First-principles data

r²SCAN shifted to the HSE06 gap predicts that Li2MgGeO4 [Pmn21] has a threshold energy for direct absorption of 1 per micrometer of 5.88 eV, a computed onset energy in excess of the band gap Eg of 0.03 eV, a threshold energy for direct absorption of 10 per micrometer of 6.36 eV, an α_direct at λ = 589 nm of 0.00 per μm and a theoretical maximum power conversion efficiency of a 0.5 μm thick solar cell from direct absorption of 0.0 %.
r²SCAN+U+rVV10 shifted to the HSE06 gap predicts that VCl2·2H2O [C2/m] has a threshold energy for direct absorption of 1 per micrometer of 5.18 eV, a computed onset energy in excess of the band gap Eg of 1.00 eV, a threshold energy for direct absorption of 10 per micrometer of 5.72 eV, an α_direct at λ = 589 nm of 0.00 per μm and a theoretical maximum power conversion efficiency of a 0.5 μm thick solar cell from direct absorption of 0.0 %.
r²SCAN shifted to the HSE06 gap predicts that Bi4O5Br2 [P21] has a threshold energy for direct absorption of 1 per micrometer of 3.98 eV, a computed onset energy in excess of the band gap Eg of 0.30 eV, a threshold energy for direct absorption of 10 per micrometer of 4.51 eV, an α_direct at λ = 589 nm of 0.00 per μm and a theoretical maximum power conversion efficiency of a 0.5 μm thick solar cell from direct absorption of 0.1 %.
r²SCAN shifted to the HSE06 gap predicts that Li5InO4 [P2/m] has a threshold energy for direct absorption of 1 per micrometer of 5.21 eV, a computed onset energy in excess of the band gap Eg of 0.22 eV, a threshold energy for direct absorption of 10 per micrometer of 5.61 eV, an α_direct at λ = 589 nm of 0.00 per μm and a theoretical maximum power conversion efficiency of a 0.5 μm thick solar cell from direct absorption of 0.0 %.
r²SCAN shifted to the HSE06 gap gives Cd3(BO3)2 [P-1] a threshold energy for direct absorption of 1 per micrometer of 4.43 eV, a computed onset energy in excess of the band gap Eg of 1.08 eV, a threshold energy for direct absorption of 10 per micrometer of 5.43 eV, an α_direct at λ = 589 nm of 0.00 per μm and a theoretical maximum power conversion efficiency of a 0.5 μm thick solar cell from direct absorption of 0.1 %.
r²SCAN shifted to the HSE06 gap predicts that RbWAsO6 [P312] has a threshold energy for direct absorption of 1 per micrometer of 4.03 eV, a computed onset energy in excess of the band gap Eg of 0.64 eV, a threshold energy for direct absorption of 10 per micrometer of 4.59 eV, an α_direct at λ = 589 nm of 0.00 per μm and a theoretical maximum power conversion efficiency of a 0.5 μm thick solar cell from direct absorption of 0.2 %.
r²SCAN shifted to the HSE06 gap predicts that Mg2O(SO4) [C2/m] has a threshold energy for direct absorption of 1 per micrometer of 6.87 eV, a computed onset energy in excess of the band gap Eg of 0.36 eV, a threshold energy for direct absorption of 10 per micrometer of 8.81 eV, an α_direct at λ = 589 nm of 0.00 per μm and a theoretical maximum power conversion efficiency of a 0.5 μm thick solar cell from direct absorption of 0.0 %.
r²SCAN shifted to the HSE06 gap gives Na3MoH8 [I-42m] a threshold energy for direct absorption of 1 per micrometer of 3.15 eV, a computed onset energy in excess of the band gap Eg of 0.17 eV, a threshold energy for direct absorption of 10 per micrometer of 3.16 eV, an α_direct at λ = 589 nm of 0.00 per μm and a theoretical maximum power conversion efficiency of a 0.5 μm thick solar cell from direct absorption of 1.0 %.